Simulation summary

1. HoMg(110) on top of YScO3(100): r2SCAN+rVV10 (remark: this method failed a lab check: work of separation) work of separation 2.12 J/m2
2. PdAs2(100) on top of Dy(0001): r2SCAN+rVV10 work of separation 3.22 J/m2, shortest nearest-neighbor distance across the interface 2.66 Å, Φ(PdAs2) − Φ(Dy) 1.59 eV
3. CuMnAs(100) on top of cubic ZrO2(111): r2SCAN+rVV10 shortest nearest-neighbor distance across the interface 1.95 Å, interface dipole Δ 0.11 eV
4. HgxZn1−xS (x = 0.6875)/ZnS1−xSex (x = 0.5625) heterostructure, pseudomorphic on GaAs(001): HSE06 + SOC electron barrier from Hg0.6875Zn0.3125S into ZnS0.4375Se0.5625 1.411 eV, hole barrier from Hg0.6875Zn0.3125S into ZnS0.4375Se0.5625 0.094 eV, calculated Eg(Hg0.6875Zn0.3125S) 1.037 eV, calculated Eg(ZnS0.4375Se0.5625) 2.542 eV
5. TiSi2(111) (Fddd) on top of SnO2(110): r2SCAN+rVV10 (remark: this method failed a lab check: work of separation) work of separation 1.54 J/m2
6. ScB12(110) on top of Rb2SnCl6(110): r2SCAN+rVV10 (remark: this method failed a lab check: work of separation) work of separation 1.23 J/m2
7. CaAg(001) on ZnSe(110): r2SCAN+rVV10 with HSE06 band edges (remark: this method failed a lab check: a barrier's change between two metals on one substrate) Schottky barrier height for electrons 0.95 eV, Schottky barrier height for holes 1.39 eV
8. InSb(110)/CdZnTe2(100) [zincblende (110)] heterojunction, coincidence cell 3: r2SCAN+rVV10 with dielectric-dependent hybrid r2SCAN band edges (remark: this method missed its lab check) hole barrier from InSb into CdZnTe2 0.91 eV, electron barrier from CdZnTe2 into InSb -0.83 eV
9. InAs/Al0.9375Ga0.0625Sb on InAs(001): HSE06 + SOC electron barrier from InAs into Al0.9375Ga0.0625Sb 1.349 eV, hole barrier from InAs into Al0.9375Ga0.0625Sb -0.262 eV, calculated Eg(InAs) 0.300 eV, calculated Eg(Al0.9375Ga0.0625Sb) 1.387 eV
10. F-43m AlP(110) on Pnma GdGaO3(001): r2SCAN+rVV10 work of separation 2.13 J/m2, shortest nearest-neighbor distance across the interface 1.84 Å, interface dipole Δ 1.16 eV
11. ScIn3 on Ge(111): DFT (r2SCAN) interfacial energy 0.44 J/m2
12. TiAlN2(001) [rock salt (100)] on top of SnO(001): r2SCAN+rVV10 shortest nearest-neighbor distance across the interface 2.45 Å, interface dipole Δ -2.57 eV
13. YAg on diamond(110): r2SCAN with HSE06 band edges (remark: this method failed its lab check) Schottky barrier height for electrons 4.18 eV, Schottky barrier height for holes 1.12 eV
14. LaYO3(100) on top of BiOI(001): r2SCAN+rVV10 work of separation 0.32 J/m2, shortest nearest-neighbor distance across the interface 3.09 Å, interface dipole Δ 0.11 eV
15. MoSi2(101) on CrN(100): r2SCAN+rVV10 with HSE06 band edges (remark: this method failed a lab check: a barrier's change between two metals on one substrate) Schottky barrier height for electrons 0.75 eV, Schottky barrier height for holes 0.87 eV
16. P63/mmc V2AlC(0001) on F-43m NbRuSb(110): r2SCAN+rVV10 shortest nearest-neighbor distance across the interface 2.51 Å, interface dipole Δ 0.81 eV